First-principles data

Within DFT (PBEsol), Pu₂Pt (Pnma, #62) is found to have a unit-cell parameter a of 7.296 angstrom, a unit-cell edge length b of 4.111 angstrom, a length of lattice vector c of 9.225 angstrom, a density of 16.40 g/cc, a mean nearest-neighbour (NN) spacing of 2.903 angstrom and a shortest interatomic contact of 2.891 angstrom.

Within hybrid DFT (HSE06), RuCu₈ (I4/mmm, #139) is found to have a computed band-gap energy of 0.00 eV.

Within hybrid DFT (HSE06), Mg substituting for Sc (site 2 of 3) in Sc3InAl2N6 (Pm) (1 in 12) is found to have a computed widest gap in the density of states around EF of 2.422 eV and a computed HOMO-LUMO energy gap ΔEHL of 0.000 eV.

RhPt₂Zn (R3̄m, #166) was studied in DFT (r2SCAN), where its cell volume per atom equals 14.5 Å³ per atom.

Ge-site vanadium in orthorhombic germanium(II) sulfide (Pnma, #62) (1-in-16 replacement) was studied in optPBE-vdW, where its cell spin magnetic moment equals 3 μB and its largest atomic spin magnetic moment equals 2.448 μB.

Within r2SCAN+rVV10+SOC, Te substituting for P in CaIrNiP2 (I-4m2) (1 in 10) (remark: doubtful: it includes the strain energy of another functional's geometry) is found to have a substitutional energy of 1.35 eV.

Within hybrid DFT (HSE06), the neutral V_C defect in Hf₄CN₃ (C2/m, #12) (48-atom simulation cell) is found to have an electronic DOS in a window of about ±0.4 eV centered on the Fermi energy of 0.239 states/eV per atom.

Within DFT (r2SCAN), AgIn₂SbTe₂(110) surface (Cmc2₁, #36) (13.7 Å slab) is found to have a surface formation energy of 0.23 J m-2.